{"compound": "wurtzite BeO", "space_group": "P63mc", "system": "vacancy of O, net spin 0 μB at charge -2 and 1 μB at charge -3", "method": "DD-r²SCAN", "remark": "a lower electronic state was found; one charge is never the lowest (negative U); such values missed their lab check", "Franck–Condon energy EFC in final charge state -2, from the ground-state geometry of initial charge state -3 [eV]": 2.33, "Franck–Condon energy EFC in final charge state -3, from the ground-state geometry of initial charge state -2 [eV]": 1.50}
{"compound": "monoclinic ZrO2", "system": "Se-on-O substitution, O site surrounded by 4 Zr atoms averaging 2.21 Å away, m_tot(q = +4) = 0 μB, m_tot(q = +3) = 1 μB, q = +3 not in its ground-state configuration", "method": "r2SCAN meta-GGA", "remark": "it has rearranged away from the named sites; one charge is never the lowest (negative U); such values missed their lab check", "Franck–Condon energy EFC in final charge state +4, from the ground-state geometry of initial charge state +3 [eV]": 1.91, "Huang–Rhys S of the final charge state +4 after a vertical transition at the geometry of charge state +3": 44, "effective phonon energy ħΩ in charge state +4, along the +4/+3 configuration coordinate [meV]": 40, "Franck–Condon energy EFC in final charge state +3, from the ground-state geometry of initial charge state +4 [eV]": 1.74, "Huang–Rhys S of the final charge state +3 after a vertical transition at the geometry of charge state +4": 58, "effective phonon energy ħΩ in charge state +3, along the +4/+3 configuration coordinate [meV]": 27}
{"compound": "monoclinic HfO2", "system": "C-on-O substitution paired with a Sn-on-Hf substitution, O site surrounded by 3 Hf atoms averaging 2.08 Å away, m_tot(q = 0) = 2 μB, m_tot(q = -1) = 1 μB, q = -1 not in its ground-state configuration", "method": "r2SCAN meta-GGA", "remark": "one charge is never the lowest (negative U); the spin is unsure; such values missed their lab check", "Franck–Condon energy EFC in final charge state 0, from the ground-state geometry of initial charge state -1 [eV]": 0.96, "Huang–Rhys S of the final charge state 0 after a vertical transition at the geometry of charge state -1": 25, "effective phonon energy ħΩ in charge state 0, along the 0/-1 configuration coordinate [meV]": 31, "Franck–Condon energy EFC in final charge state -1, from the ground-state geometry of initial charge state 0 [eV]": 1.01, "Huang–Rhys S of the final charge state -1 after a vertical transition at the geometry of charge state 0": 26, "effective phonon energy ħΩ in charge state -1, along the 0/-1 configuration coordinate [meV]": 32}
{"compound": "alpha-Al2O3", "space_group": "R-3c", "system": "Hf on Al's site next to interstitial H, net spin 0 μB at charge +2 and 1 μB at charge +1, in a metastable form at charge +1", "method": "HISS", "remark": "one charge is never the lowest (negative U); the pair isn't bound at some charges; such values missed their lab check", "Franck–Condon energy EFC in final charge state +2, from the ground-state geometry of initial charge state +1 [eV]": 1.19, "Huang–Rhys S of the final charge state +2 after a vertical transition at the geometry of charge state +1": 15, "effective phonon energy ħΩ in charge state +2, along the +2/+1 configuration coordinate [meV]": 68, "Franck–Condon energy EFC in final charge state +1, from the ground-state geometry of initial charge state +2 [eV]": 1.20, "Huang–Rhys S of the final charge state +1 after a vertical transition at the geometry of charge state +2": 16, "effective phonon energy ħΩ in charge state +1, along the +2/+1 configuration coordinate [meV]": 67}
{"compound": "monoclinic Ga2O3", "system": "S-on-O substitution, oxygen site having 3 gallium neighbours, mean distance 1.91 Å, excess of spin-up over spin-down worth 0 μB at charge +2 and 1 μB at charge +1", "method": "r2SCAN meta-GGA", "remark": "one charge is never the lowest (negative U); from an extrapolated curve; such values missed their lab check", "Franck–Condon energy EFC in final charge state +2, from the ground-state geometry of initial charge state +1 [eV]": 1.99, "Franck–Condon energy EFC in final charge state +1, from the ground-state geometry of initial charge state +2 [eV]": 2.49}
{"compound": "hexagonal La2O3", "system": "Ge-on-La substitution, spin state with total moment 1 μB for defect charge -2 and 0 μB for defect charge -3", "method": "r2SCAN meta-GGA", "remark": "one charge is never the lowest (negative U); it has rearranged away from the named sites; such values missed their lab check", "Franck–Condon energy EFC in final charge state -2, from the ground-state geometry of initial charge state -3 [eV]": 0.84, "Huang–Rhys S of the final charge state -2 after a vertical transition at the geometry of charge state -3": 34, "effective phonon energy ħΩ in charge state -2, along the -2/-3 configuration coordinate [meV]": 18, "Franck–Condon energy EFC in final charge state -3, from the ground-state geometry of initial charge state -2 [eV]": 0.88, "Huang–Rhys S of the final charge state -3 after a vertical transition at the geometry of charge state -2": 33, "effective phonon energy ħΩ in charge state -3, along the -2/-3 configuration coordinate [meV]": 20}
{"compound": "diamond cubic Si", "space_group": "Fd-3m", "system": "Ga on Si's site next to Se on Si's site, net spin 0 μB at charge +1 and 1 μB at charge 0", "method": "HISS", "remark": "such values missed their lab check", "Franck–Condon energy EFC in final charge state +1, from the ground-state geometry of initial charge state 0 [eV]": 0.04, "Huang–Rhys S of the final charge state +1 after a vertical transition at the geometry of charge state 0": 1.9, "effective phonon energy ħΩ in charge state +1, along the +1/0 configuration coordinate [meV]": 23, "Franck–Condon energy EFC in final charge state 0, from the ground-state geometry of initial charge state +1 [eV]": 0.04, "Huang–Rhys S of the final charge state 0 after a vertical transition at the geometry of charge state +1": 1.7, "effective phonon energy ħΩ in charge state 0, along the +1/0 configuration coordinate [meV]": 21}
{"compound": "Ge-I", "system": "substitutional C paired with substitutional P, spin state with total moment 0 μB for defect charge +1 and 1 μB for defect charge 0", "method": "DD-r²SCAN", "remark": "a lower electronic state was found; the pair isn't bound at some charges; from an extrapolated curve; such values missed their lab check", "Franck–Condon energy EFC in final charge state 0, from the ground-state geometry of initial charge state +1 [eV]": 0.50}
{"compound": "zinc-blende GaP", "system": "Ga interstitial, spin state with total moment 1 μB for defect charge 0 and 0 μB for defect charge -1", "method": "HSE06 hybrid DFT", "remark": "one charge is never the lowest (negative U); such values missed their lab check", "Franck–Condon energy EFC in final charge state 0, from the ground-state geometry of initial charge state -1 [eV]": 0.20, "Huang–Rhys S of the final charge state 0 after a vertical transition at the geometry of charge state -1": 14, "effective phonon energy ħΩ in charge state 0, along the 0/-1 configuration coordinate [meV]": 13, "Franck–Condon energy EFC in final charge state -1, from the ground-state geometry of initial charge state 0 [eV]": 0.31, "Huang–Rhys S of the final charge state -1 after a vertical transition at the geometry of charge state 0": 18, "effective phonon energy ħΩ in charge state -1, along the 0/-1 configuration coordinate [meV]": 16}
{"compound": "beta-Si3N4", "system": "B-on-Si substitution paired with an O-on-N substitution, nitrogen site having 3 silicon neighbours, mean distance 1.73 Å, excess of spin-up over spin-down worth 0 μB at charge 0 and 1 μB at charge -1", "method": "HISS", "remark": "one charge is never the lowest (negative U); such values missed their lab check", "Franck–Condon energy EFC in final charge state 0, from the ground-state geometry of initial charge state -1 [eV]": 1.62, "Huang–Rhys S of the final charge state 0 after a vertical transition at the geometry of charge state -1": 20, "effective phonon energy ħΩ in charge state 0, along the 0/-1 configuration coordinate [meV]": 78, "effective phonon energy ħΩ in charge state -1, along the 0/-1 configuration coordinate [meV]": 71, "0 K emission peak width (FWHM) for capture of a VBM hole by the -1 charge state [eV]": 0.93}
{"compound": "HfZrO4", "space_group": "Pc", "system": "Sr on Hf's site, net spin 0 μB at charge 0 and 1 μB at charge -1", "method": "HISS", "remark": "a lower electronic state was found; one charge is never the lowest (negative U); such values missed their lab check", "Franck–Condon energy EFC in final charge state 0, from the ground-state geometry of initial charge state -1 [eV]": 2.98, "Huang–Rhys S of the final charge state 0 after a vertical transition at the geometry of charge state -1": 78, "effective phonon energy ħΩ in charge state 0, along the 0/-1 configuration coordinate [meV]": 36, "effective phonon energy ħΩ in charge state -1, along the 0/-1 configuration coordinate [meV]": 24}
{"compound": "low quartz (SiO2)", "system": "F-on-O substitution paired with a Sn-on-Si substitution, total magnetic moment 1 μB for q = 0 and 0 μB for q = -1, metastable configuration at q = 0", "method": "HISS", "remark": "it has rearranged away from the named sites; such values missed their lab check", "Franck–Condon energy EFC in final charge state 0, from the ground-state geometry of initial charge state -1 [eV]": 1.47, "Franck–Condon energy EFC in final charge state -1, from the ground-state geometry of initial charge state 0 [eV]": 1.68}
{"compound": "wurtzite AlN", "space_group": "P63mc", "system": "Ag on Al's site, net spin 2 μB at charge 0 and 1 μB at charge -1", "method": "DD-r²SCAN", "remark": "such values missed their lab check", "Franck–Condon energy EFC in final charge state 0, from the ground-state geometry of initial charge state -1 [eV]": 0.53, "Huang–Rhys S of the final charge state 0 after a vertical transition at the geometry of charge state -1": 8.2, "effective phonon energy ħΩ in charge state 0, along the 0/-1 configuration coordinate [meV]": 51, "Franck–Condon energy EFC in final charge state -1, from the ground-state geometry of initial charge state 0 [eV]": 0.55, "Huang–Rhys S of the final charge state -1 after a vertical transition at the geometry of charge state 0": 8.3, "effective phonon energy ħΩ in charge state -1, along the 0/-1 configuration coordinate [meV]": 54}
{"compound": "wurtzite ZnO", "system": "In-on-Zn substitution paired with H in an interstitial position, total magnetic moment 1 μB for q = +1 and 0 μB for q = 0, metastable configuration at q = 0", "method": "HSE06 hybrid DFT", "remark": "one charge is never the lowest (negative U); the pair isn't bound at some charges; such values missed their lab check", "Franck–Condon energy EFC in final charge state +1, from the ground-state geometry of initial charge state 0 [eV]": 0.70, "Huang–Rhys S of the final charge state +1 after a vertical transition at the geometry of charge state 0": 25, "effective phonon energy ħΩ in charge state +1, along the +1/0 configuration coordinate [meV]": 22, "Franck–Condon energy EFC in final charge state 0, from the ground-state geometry of initial charge state +1 [eV]": 0.49, "Huang–Rhys S of the final charge state 0 after a vertical transition at the geometry of charge state +1": 15, "effective phonon energy ħΩ in charge state 0, along the +1/0 configuration coordinate [meV]": 23}
{"compound": "cubic Y2O3", "space_group": "No. 206", "system": "Zr-on-Y substitution, Y site surrounded by 6 O atoms averaging 2.28 Å away, m_tot(q = +1) = 0 μB, m_tot(q = 0) = 1 μB, q = +1 not in its ground-state configuration", "method": "r2SCAN meta-GGA", "remark": "such values missed their lab check", "Franck–Condon energy EFC in final charge state +1, from the ground-state geometry of initial charge state 0 [eV]": 1.20, "Huang–Rhys S of the final charge state +1 after a vertical transition at the geometry of charge state 0": 29, "effective phonon energy ħΩ in charge state +1, along the +1/0 configuration coordinate [meV]": 36, "effective phonon energy ħΩ in charge state 0, along the +1/0 configuration coordinate [meV]": 34}
{"compound": "fluorite CaF2", "system": "Y-on-Ca substitution, total magnetic moment 1 μB for q = 0 and 0 μB for q = -1, metastable configuration at q = -1", "method": "r2SCAN meta-GGA", "remark": "one charge is never the lowest (negative U); one charge would lose its carrier to a band; such values missed their lab check", "Franck–Condon energy EFC in final charge state 0, from the ground-state geometry of initial charge state -1 [eV]": 1.33, "Huang–Rhys S of the final charge state 0 after a vertical transition at the geometry of charge state -1": 32, "effective phonon energy ħΩ in charge state 0, along the 0/-1 configuration coordinate [meV]": 34, "effective phonon energy ħΩ in charge state -1, along the 0/-1 configuration coordinate [meV]": 32, "0 K emission peak width (FWHM) for capture of a VBM hole by the -1 charge state [eV]": 0.61}
{"compound": "zinc-blende BAs", "system": "H in an interstitial position, total magnetic moment 1 μB for q = 0 and 0 μB for q = -1, metastable configuration at q = -1", "method": "HSE06 hybrid DFT", "remark": "such values missed their lab check", "Franck–Condon energy EFC in final charge state 0, from the ground-state geometry of initial charge state -1 [eV]": 0.19, "Huang–Rhys S of the final charge state 0 after a vertical transition at the geometry of charge state -1": 8.5, "effective phonon energy ħΩ in charge state 0, along the 0/-1 configuration coordinate [meV]": 22, "Franck–Condon energy EFC in final charge state -1, from the ground-state geometry of initial charge state 0 [eV]": 0.14, "Huang–Rhys S of the final charge state -1 after a vertical transition at the geometry of charge state 0": 7.6, "effective phonon energy ħΩ in charge state -1, along the 0/-1 configuration coordinate [meV]": 19}
{"compound": "h-BN", "space_group": "P63/mmc", "system": "C on N's site, net spin 1 μB at charge 0 and 0 μB at charge -1", "method": "r2SCAN meta-GGA", "remark": "such values missed their lab check", "Franck–Condon energy EFC in final charge state 0, from the ground-state geometry of initial charge state -1 [eV]": 0.38, "Huang–Rhys S of the final charge state 0 after a vertical transition at the geometry of charge state -1": 2.9, "effective phonon energy ħΩ in charge state 0, along the 0/-1 configuration coordinate [meV]": 117, "Franck–Condon energy EFC in final charge state -1, from the ground-state geometry of initial charge state 0 [eV]": 0.39, "Huang–Rhys S of the final charge state -1 after a vertical transition at the geometry of charge state 0": 2.9, "effective phonon energy ħΩ in charge state -1, along the 0/-1 configuration coordinate [meV]": 121}
{"compound": "zinc-blende SiGe", "system": "C-on-Si substitution paired with H in an interstitial position, atomically ordered alloy, net magnetization 1 μB/cell (q = 0), 0 μB/cell (q = -1), metastable structure at q = -1", "method": "DD-r²SCAN", "remark": "the same atoms are lower as another defect; such values missed their lab check", "Franck–Condon energy EFC in final charge state 0, from the ground-state geometry of initial charge state -1 [eV]": 0.21, "Huang–Rhys S of the final charge state 0 after a vertical transition at the geometry of charge state -1": 13, "effective phonon energy ħΩ in charge state 0, along the 0/-1 configuration coordinate [meV]": 15, "Franck–Condon energy EFC in final charge state -1, from the ground-state geometry of initial charge state 0 [eV]": 0.14, "Huang–Rhys S of the final charge state -1 after a vertical transition at the geometry of charge state 0": 10, "effective phonon energy ħΩ in charge state -1, along the 0/-1 configuration coordinate [meV]": 14}
{"compound": "4H-SiC", "system": "Mg-on-Si substitution paired with a C interstitial, quasi-cubic (k) Si site, total magnetic moment 1 μB for q = +1 and 0 μB for q = 0, metastable configuration for q = 0", "method": "r2SCAN meta-GGA", "remark": "it has rearranged away from the named sites; such values missed their lab check", "Franck–Condon energy EFC in final charge state +1, from the ground-state geometry of initial charge state 0 [eV]": 0.74, "Huang–Rhys S of the final charge state +1 after a vertical transition at the geometry of charge state 0": 14, "effective phonon energy ħΩ in charge state +1, along the +1/0 configuration coordinate [meV]": 48, "Franck–Condon energy EFC in final charge state 0, from the ground-state geometry of initial charge state +1 [eV]": 0.67, "Huang–Rhys S of the final charge state 0 after a vertical transition at the geometry of charge state +1": 12, "effective phonon energy ħΩ in charge state 0, along the +1/0 configuration coordinate [meV]": 50}
{"compound": "tetragonal SrTiO3", "space_group": "I4/mcm", "system": "Tc on Ti's site, net spin 1 μB at charge +2 and 2 μB at charge +1", "method": "r2SCAN meta-GGA", "remark": "depends on the cell's size; may include a distortion of the host itself; such values missed their lab check", "Franck–Condon energy EFC in final charge state +2, from the ground-state geometry of initial charge state +1 [eV]": 0.75, "Huang–Rhys S of the final charge state +2 after a vertical transition at the geometry of charge state +1": 13, "effective phonon energy ħΩ in charge state +2, along the +2/+1 configuration coordinate [meV]": 46, "Franck–Condon energy EFC in final charge state +1, from the ground-state geometry of initial charge state +2 [eV]": 0.77, "Huang–Rhys S of the final charge state +1 after a vertical transition at the geometry of charge state +2": 13, "effective phonon energy ħΩ in charge state +1, along the +2/+1 configuration coordinate [meV]": 47}
{"compound": "anatase TiO2", "space_group": "No. 141", "system": "Cu-on-Ti substitution, spin state with total moment 5 μB for defect charge +2 and 4 μB for defect charge +1", "method": "DD-r²SCAN", "remark": "the same atoms are lower as another defect; from an extrapolated curve; such values missed their lab check", "Franck–Condon energy EFC in final charge state +2, from the ground-state geometry of initial charge state +1 [eV]": 1.08, "Huang–Rhys S of the final charge state +2 after a vertical transition at the geometry of charge state +1": 26}
{"compound": "2H-MoS2", "space_group": "No. 194", "system": "Cl-on-S substitution, spin state with total moment 0 μB for defect charge +1 and 1 μB for defect charge 0", "method": "DD-r²SCAN", "remark": "such values missed their lab check", "Franck–Condon energy EFC in final charge state +1, from the ground-state geometry of initial charge state 0 [eV]": 0.27, "Huang–Rhys S of the final charge state +1 after a vertical transition at the geometry of charge state 0": 8.6, "effective phonon energy ħΩ in charge state +1, along the +1/0 configuration coordinate [meV]": 32, "Franck–Condon energy EFC in final charge state 0, from the ground-state geometry of initial charge state +1 [eV]": 0.13, "Huang–Rhys S of the final charge state 0 after a vertical transition at the geometry of charge state +1": 6.9, "effective phonon energy ħΩ in charge state 0, along the +1/0 configuration coordinate [meV]": 19}
{"compound": "zinc-blende ZnS", "space_group": "F-43m", "system": "interstitial H, net spin 0 μB at charge +1 and 1 μB at charge 0", "method": "r2SCAN meta-GGA", "remark": "a lower electronic state was found; one charge is never the lowest (negative U); such values missed their lab check", "Franck–Condon energy EFC in final charge state +1, from the ground-state geometry of initial charge state 0 [eV]": 2.72}
{"compound": "sinoite (Si2N2O)", "system": "vanadium-on-Si substitution, spin state with total moment 2 μB for defect charge -1 and 3 μB for defect charge -2", "method": "r2SCAN meta-GGA", "remark": "one charge would lose its carrier to a band; such values missed their lab check", "Franck–Condon energy EFC in final charge state -1, from the ground-state geometry of initial charge state -2 [eV]": 1.05, "Huang–Rhys S of the final charge state -1 after a vertical transition at the geometry of charge state -2": 23, "effective phonon energy ħΩ in charge state -1, along the -1/-2 configuration coordinate [meV]": 38, "Franck–Condon energy EFC in final charge state -2, from the ground-state geometry of initial charge state -1 [eV]": 0.90, "Huang–Rhys S of the final charge state -2 after a vertical transition at the geometry of charge state -1": 20, "effective phonon energy ħΩ in charge state -2, along the -1/-2 configuration coordinate [meV]": 36}
{"compound": "rutile SnO2", "system": "C-on-O substitution, spin state with total moment 1 μB for defect charge +3 and 0 μB for defect charge +2", "method": "r2SCAN meta-GGA", "remark": "it has rearranged away from the named sites; the same atoms are lower as another defect; from an extrapolated curve; such values missed their lab check", "Franck–Condon energy EFC in final charge state +2, from the ground-state geometry of initial charge state +3 [eV]": 1.51}
{"compound": "bixbyite In2O3", "system": "Hf-on-In substitution paired with an O monovacancy, indium site having 6 oxygen neighbours, mean distance 2.19 Å, excess of spin-up over spin-down worth 0 μB at charge +3 and 1 μB at charge +2", "method": "HISS", "remark": "the pair isn't bound at some charges; such values missed their lab check", "Franck–Condon energy EFC in final charge state +3, from the ground-state geometry of initial charge state +2 [eV]": 0.97, "Huang–Rhys S of the final charge state +3 after a vertical transition at the geometry of charge state +2": 35, "effective phonon energy ħΩ in charge state +3, along the +3/+2 configuration coordinate [meV]": 23, "effective phonon energy ħΩ in charge state +2, along the +3/+2 configuration coordinate [meV]": 21}
{"compound": "C", "space_group": "Fd-3m", "system": "interstitial C, net spin 1 μB at charge -1 and 0 μB at charge -2, in a metastable form at charge -2", "method": "HISS", "remark": "one charge would lose its carrier to a band; such values missed their lab check", "Franck–Condon energy EFC in final charge state -1, from the ground-state geometry of initial charge state -2 [eV]": 0.06, "Huang–Rhys S of the final charge state -1 after a vertical transition at the geometry of charge state -2": 0.59, "effective phonon energy ħΩ in charge state -1, along the -1/-2 configuration coordinate [meV]": 98, "Franck–Condon energy EFC in final charge state -2, from the ground-state geometry of initial charge state -1 [eV]": 0.06, "Huang–Rhys S of the final charge state -2 after a vertical transition at the geometry of charge state -1": 0.58, "effective phonon energy ħΩ in charge state -2, along the -1/-2 configuration coordinate [meV]": 97}
{"compound": "wurtzite GaN", "system": "Ca-on-Ga substitution paired with a Mn-on-Ga substitution, spin state with total moment 4 μB for defect charge -1 and 5 μB for defect charge -2", "method": "r2SCAN meta-GGA", "remark": "the pair isn't bound at some charges; such values missed their lab check", "Franck–Condon energy EFC in final charge state -1, from the ground-state geometry of initial charge state -2 [eV]": 0.63, "Huang–Rhys S of the final charge state -1 after a vertical transition at the geometry of charge state -2": 12, "effective phonon energy ħΩ in charge state -1, along the -1/-2 configuration coordinate [meV]": 45, "Franck–Condon energy EFC in final charge state -2, from the ground-state geometry of initial charge state -1 [eV]": 0.65, "Huang–Rhys S of the final charge state -2 after a vertical transition at the geometry of charge state -1": 13, "effective phonon energy ħΩ in charge state -2, along the -1/-2 configuration coordinate [meV]": 43}